1. rhombohedral Co$_4$ZnGe$_3$ (R3): r²SCAN DOS near E$_F$ (about ±0.2 eV) 0.289 states/eV per atom, electron spin polarization in an energy window around E$_F$ -39.51 %, maximum spin magnetic moment on a single atom 0.738 Bohr magnetons
2. monoclinic Ni$_4$GeSi$_3$ (Pm), -3% biaxial strain in the (001) plane: RPBE DOS near E$_F$ (about ±0.2 eV) 0.307 states/eV per atom
3. hexagonal InAlSe$_3$ (P6$_3$/mmc): PBE+SOC (remark: doubtful) DOS near E$_F$ (about ±0.2 eV) 0.018 states/eV per atom
4. B2 HfOs: PBE DOS near E$_F$ (about ±0.2 eV) 0.138 states/eV per atom, Hill shear modulus 119.5 GPa, VRH Young's modulus 305.2 GPa, elastic stiffness constant C$_{11}$ 411.6 GPa, elastic stiffness constant C$_{12}$ 136.3 GPa, elastic stiffness constant C$_{44}$ 108.7 GPa
5. hexagonal PrMn$_3$C$_2$ (P6/mmm): LDA (remark: doubtful) DOS near E$_F$ (about ±0.2 eV) 1.511 states/eV per atom
6. hexagonal Pd$_2$RuNiGe$_2$ (P$\bar{6}$m2): LDA DOS near E$_F$ (about ±0.2 eV) 0.566 states/eV per atom
7. tetragonal PbGe$_3$ (P$\bar{4}$m2): PBEsol+SOC DOS near E$_F$ (about ±0.2 eV) 0.123 states/eV per atom
8. hexagonal Zr$_2$InN (P6$_3$/mmc): LAK DOS near E$_F$ (about ±0.2 eV) 0.384 states/eV per atom
9. monoclinic Mo$_2$PtNiSi$_4$ (Pm): revPBE DOS near E$_F$ (about ±0.2 eV) 0.319 states/eV per atom
10. cubic PtPdSi (F$\bar{4}$3m): PBEsol DOS near E$_F$ (about ±0.2 eV) 0.458 states/eV per atom, ⟨v$_F$⟩ 6.402 10⁵ m/s
11. tetragonal FeNi$_2$Ge (P4/mmm), +2% biaxial strain in the (001) plane, other dimensions held: PBE (remark: not the ground state) DOS near E$_F$ (about ±0.2 eV) 0.842 states/eV per atom, ⟨v$_F$⟩ 2.206 10⁵ m/s, electron spin polarization in an energy window around E$_F$ -44.46 %, maximum spin magnetic moment on a single atom 2.310 Bohr magnetons, E(ε) − E(0) 10.60 meV/atom, mean biaxial stress (tension positive) 7.027 GPa
12. tetragonal Sr$_2$FeVO$_6$ (P4/mmm), at 16 GPa: PBEsol DOS near E$_F$ (about ±0.2 eV) 0.242 states/eV per atom, electron spin polarization in an energy window around E$_F$ -40.64 %, maximum spin magnetic moment on a single atom 2.325 Bohr magnetons
13. hexagonal zinc tin nitride (ZnSnN$_2$) (P$\bar{6}$m2): PBE+D3(BJ) DOS near E$_F$ (about ±0.2 eV) 0.258 states/eV per atom, ⟨v$_F$⟩ 2.939 10⁵ m/s
14. hexagonal Zr$_2$NCl (P$\bar{6}$m2), +1.2% biaxial strain in the (0001) plane: PBE DOS near E$_F$ (about ±0.2 eV) 0.405 states/eV per atom, ⟨v$_F$⟩ 3.763 10⁵ m/s, E(ε) − E(0) 4.502 meV/atom, mean biaxial stress (tension positive) 3.976 GPa
15. tetragonal BaCaW$_2$S$_6$ (P4/mmm), on the lattice of SrCaW2S6: MS2 (remark: doubtful) DOS near E$_F$ (about ±0.2 eV) 0.308 states/eV per atom
16. cubic manganese metal (Mn) (Im$\bar{3}$m), at 3 GPa: PBEsol DOS near E$_F$ (about ±0.2 eV) 1.976 states/eV per atom, ⟨v$_F$⟩ 2.931 10⁵ m/s, electron spin polarization in an energy window around E$_F$ 36.67 %, maximum spin magnetic moment on a single atom 0.655 Bohr magnetons [measured: Mn (γ) at ambient pressure: ordered moment 2.4 μB (for Mn, antiferromagnetic)]
17. CuPt-type Ga$_2$AsSb: RPBE DOS near E$_F$ (about ±0.2 eV) 0.019 states/eV per atom
18. orthorhombic TiTaSiGe (Pmmm), -3% biaxial strain in the (001) plane: AM05 (remark: doubtful: the average over energy may be far from the value at the Fermi level itself, and can even change the other way) DOS near E$_F$ (about ±0.2 eV) 0.527 states/eV per atom
19. tetragonal Ti$_2$PdZn (P4/mmm), -1% biaxial strain in the (001) plane: PBEsol DOS near E$_F$ (about ±0.2 eV) 1.062 states/eV per atom, ⟨v$_F$⟩ 2.606 10⁵ m/s, E(ε) − E(0) 1.028 meV/atom, mean biaxial stress (tension positive) -0.905 GPa
20. hexagonal LiPbSn (P6$_3$/mmc): LDA (remark: doubtful) DOS near E$_F$ (about ±0.2 eV) 0.436 states/eV per atom
21. cubic Sc$_3$AlN (Pm$\bar{3}$m): WC DOS near E$_F$ (about ±0.2 eV) 0.459 states/eV per atom
22. SnSi4C3Ge2 (P3m1): PBE DOS near E$_F$ (about ±0.2 eV) 0.224 states/eV per atom
23. rhombohedral Sb (R-3m), +2% biaxial strain in the (0001) plane, other dimensions held: PBE+D3(BJ) (remark: doubtful) DOS near E$_F$ (about ±0.2 eV) 0.062 states/eV per atom
24. monoclinic ZrTi$_3$Si$_3$Ge (Pm): PBE DOS near E$_F$ (about ±0.2 eV) 0.307 states/eV per atom